First-principles data

| crystal | symmetry | system | functional | result |
|---|---|---|---|---|
| Ga₂Rh₃V | P4/mmm, No. 123 | zinc substitutional on gallium (Zn_{Ga}), substituted fraction x = 1/8 | HSEsol | D(E) averaged from about 0.4 eV below to about 0.4 eV above E_F 0.384 states/eV per atom |
| Cu2ZnGeTe4 | I-4 | S substituting for Te, 1 in 16 | PET-MAD-S 1.6 (machine-learned potential) | substitution energy E_sub -0.4 eV |
| Mo2C | P-31m | Ge substituting for C (site 2 of 2), 1 in 9 | DFT (r2SCAN) | D(E) averaged from about 0.4 eV below to about 0.4 eV above E_F 0.636 states/eV per atom |
| rhombohedral BaBiO3 | - | Al substituting for Bi (site 1 of 2), 1 in 8 | PET-MAD-S 1.6 (machine-learned potential) | substitution energy E_sub -3.3 eV |